We ran r²SCAN+rVV10 on monoclinic ordered FeNi2Se0.5S1.5 (space group Cm, monoclinic) and found that its formation energy is -0.3 eV/atom. When Sc5Sb4Te (space group Immm) is calculated with GGA-PBEsol, the volume is 25 Å³/atom. We ran r²SCAN+D4 on monoclinic C4H7BrINTe2 (space group Cc, monoclinic) (pressurized to 9 GPa) and found that its calculated smallest direct gap is 1.498 eV. We ran r²SCAN on tetragonal Pt8Zr (space group I4/mmm, tetragonal) and found that its density of states within about 0.2 eV of the Fermi level is 0.889 states/eV per atom. When triclinic C28H15N5 (space group P-1, triclinic) (pressurized to 1.5 GPa) is calculated with optB86b-vdW, the calculated band gap is 0.0 eV. When rhombohedral LiFeHfZrO6 (space group R3, rhombohedral) is calculated with r²SCAN, the formation energy is -2.9 eV/atom. We ran GGA-PBEsol on trigonal TiNbInC (space group P-3m1, trigonal) (constrained to the HfNbInC lattice) and found that its bulk modulus is 104 GPa. When orthorhombic CrTi2HfN4 (space group Cmmm, orthorhombic) is calculated with r²SCAN+rVV10, the density of states within about 0.2 eV of the Fermi level is 0.425 states/eV per atom, the spin polarisation near the Fermi level is -4.44 % and the largest spin moment on one atom is 2.334 μB. When orthorhombic CuCo2Sn2 (space group Pmma, orthorhombic) (-0.8% (100) biaxial strain) is calculated with optB88-vdW, the magnetic moment is 0.1 μB/atom. When BaPt3B (space group P4mm) is calculated with GGA-PBEsol, the density of states within about 0.2 eV of the Fermi level is 0.459 states/eV per atom, the shear modulus (Hill average) is 47.23 GPa, the Young's modulus (Hill average) is 128.4 GPa, the elastic constant C11 is 197.9 GPa, the elastic constant C12 is 138.2 GPa and the elastic constant C13 is 122.6 GPa. When monoclinic ordered Ti0.5Zr0.5Se1.75Te0.25 (space group Pm, monoclinic) is calculated with PBEsol+DMFT, the calculated band gap is 0.0 eV. When monoclinic BaScAgSe3 (space group P21/m, monoclinic) (ε_biax = +1.6% in the (001) plane, all other strains zero) is calculated with SCAN0, the calculated smallest direct gap is 2.568 eV.